Calculated properties

With r2SCAN, we obtain for the (100) face of zirconium tantalum nitride (ZrTa₂N) (space group P4/nmm) (slab thickness = 6.6 Å) a density of states within about 0.2 eV of the Fermi level of 0.755 states/eV per atom.
Calculations on neutral W on the Te site (site 1 of 3) in W₂SeTe₃ (space group P3̄m1) (48-atom cell, chemical potentials of the pure elements) with PBEsol (remark: doubtful: it includes the strain energy of another functional's geometry) yield a formation energy of 4.35 eV.
With PBEsol, we obtain for scandium tin nitride (Sc₆Sn₂N) (space group Fm3̄m) a bulk modulus of 87 GPa.
Calculations on the (100) face of barium zinc bismuth antimonide (BaZnBiSb) (space group I4/mmm) (slab thickness = 11.3 Å) with PBEsol yield a density of states within about 0.2 eV of the Fermi level of 0.439 states/eV per atom.
Calculations on I substituting for Te (6-fold site) in hexagonal Sb2Te (space group P-3m1) (1 in 12) with OFR2 yield a density of states within about 0.4 eV of the Fermi level of 0.341 states/eV per atom.
Calculations on the (112̄0) face of lithium radium iron fluoride (LiRaFeF₆) (space group P312) (slab thickness = 10.6 Å) with PBEsol yield a largest spin moment on one atom of 4.031 μB.
Calculations on Co (cobalt) (space group P6/mmm) with HSE06 (remark: doubtful: the run may have ended in a false, metastable or unconverged electronic or spin state) yield a net magnetic moment of 1.97 μB per atom. When Co (P63/mmc) is measured, the saturation moment per atom is 1.7 μB (0 K).
With HSE06, we obtain for the (10-10) surface of Hf3Ti3GeSi2 (space group P-62m) (18.1 Å film) a density of states within about 0.2 eV of the Fermi level of 0.492 states/eV per atom.
Calculations on the neutral Ga vacancy (site 2 of 2) in magnesium gallium tin oxide (Mg₃Ga₂SnO₈) (space group Cm) (supercell size: 28 atoms) with optB88-vdW yield a net spin moment of the cell of 3 μB and a largest spin moment on one atom of 0.554 μB.
With HSE06, we obtain for the (112̄0) face of lutetium thallium sulfide (LuTlS₂) (space group R3̄m) (slab thickness = 7.7 Å) a calculated smallest direct gap of 2.819 eV.
With LDA, we obtain for substitutional Au on the Cu site in intermetallic MgCuIn₄ (space group I4/mcm) (1-in-4 replacement) (remark: doubtful: it includes the strain energy of another functional's geometry) a substitution energy of -0.92 eV.
Calculations on intermetallic Cu₂Au₆In (space group Immm) with PET-MAD-S 1.6 (machine-learned potential) yield an elastic Debye temperature of 139.7 K.
With RS-DDH, we obtain for SnPbTi2O6 (space group I4mm) a calculated band gap of 2.30 eV.
Calculations on the (100) face of Ba₂InO₃Br (space group P4/nmm) (slab thickness = 6.4 Å) with r2SCAN yield an ionization potential of 4.75 eV.
With PET-MAD-S 1.6 (machine-learned potential), we obtain for W substituting for Ti in Hf2Nb2TiC5 (space group R3m) (1 in 4) a substitution energy of 1.90 eV.
With r2SCAN, we obtain for the neutral Se vacancy (site 1 of 2) in Ba₃SSe₂ (space group C2/c) (supercell size: 36 atoms) (remark: doubtful: the moment doesn't fit the electron count, so bands are partly filled on this k-mesh) a net spin moment of the cell of 0.906 μB and a largest spin moment on one atom of 0.023 μB.
Calculations on the (101) face of intermetallic SrMg₄ (space group I4/m) (slab thickness = 12.8 Å) with HISS (remark: doubtful: it includes the strain energy of another functional's geometry) yield a surface energy of 0.77 J/m².
Calculations on substitutional Co on the Ni site in rhombohedral La₂MnNiO₆ (1-in-4 replacement) with PBEsol+SOC yield a net spin moment of the cell of 20.96 μB, a largest spin moment on one atom of 2.848 μB and a largest orbital moment on one atom, in size of 0.609 μB.
With r2SCAN, we obtain for substitutional Sb on the Sn site in silver iron tin selenide (Ag₂FeSnSe₄) (space group Pmn2₁) (1-in-4 replacement) a lattice constant a of 8.253 Å, a lattice constant b of 7.379 Å, a lattice constant c of 6.948 Å, a mean distance from the doped site to its 4 nearest neighbours of 2.692 Å and a change in volume per atom of 0.517 %.
Calculations on the (001) face of CaGeO₃ (calcium metagermanate) (space group C2/c) (slab thickness = 5.4 Å) with SevenNet-0 (machine-learned potential) yield a surface energy of 0.79 J/m².
Calculations on substitutional Hf on the Pt site in platinum boride (Pt₂B) (space group P6₃/mmc) (x_Hf = 25%) with r2SCAN yield a lattice constant a of 3.093 Å, a lattice constant c of 10.06 Å, a mean distance from the doped site to its 3 nearest neighbours of 2.512 Å and a change in volume per atom of 8.736 %.
With MS-PBEl, we obtain for intermetallic TiMnFe₄ (space group F4̄3m) (remark: doubtful) a density of states within about 0.4 eV of the Fermi level of 0.636 states/eV per atom, a spin polarisation near the Fermi level of 6.91 % and a largest spin moment on one atom of 3.693 μB.
With HSE06, we obtain for β-sodium gallate a calculated smallest direct gap of 4.648 eV.
With HSE06, we obtain for Au2Sb (space group P63/mmc) (remark: doubtful: it includes the strain energy of another functional's geometry) a formation energy of 0.06 eV per atom.
With HSE06, we obtain for AuAsTe (space group C2/m) a calculated band gap of 0.00 eV.
Calculations on PdCu4 (space group C2/m) with PET-OMat-S (machine-learned potential) yield a shear modulus (Hill average) of 46.98 GPa, a Young's modulus (Hill average) of 127.5 GPa, an elastic constant C11 of 201.4 GPa, an elastic constant C12 of 113.7 GPa, an elastic constant C13 of 132.8 GPa and an elastic constant C33 of 180.5 GPa.
Calculations on the (010) face of CuAlSTe (space group Cc) (slab thickness = 11.9 Å) with N12 yield a calculated smallest direct gap of 1.552 eV.
With r2SCAN, we obtain for a neutral B vacancy in ScRh3B2 (space group P6/mmm) (36-atom cell) a mean outward shift of the defect site's first shell of neighbours of 0.071 Å and a largest shift of a host atom of 0.201 Å.
Calculations on titanium aluminum vanadium carbide (TiAlV₂C₄) (space group C2/m) with r²SCAN-L yield a density of states within about 0.2 eV of the Fermi level of 0.315 states/eV per atom.
With PBEsol, we obtain for the (010) surface of LaYFe2CGe2 (space group Cm) (8.0 Å film) a net magnetic moment of 0.14 μB per atom.
Calculations on substitutional Pt on the Cu site in L10 AuCu (1-in-16 replacement) with HSE06 yield a substitution energy of 0.04 eV.
With TM, we obtain for neutral Ag on the Pd site in intermetallic PdAg (space group P6̄m2) (supercell size: 36 atoms) a density of states within about 0.4 eV of the Fermi level of 0.484 states/eV per atom.